Simulation summary

crystal, space group, method, ΔEf [eV/atom]
Li2ZnSiS4, No. 82, PET-MAD-S 1.6 (machine-learned potential), -1.2
CaAgTe2, No. 123, TPSS, -0.7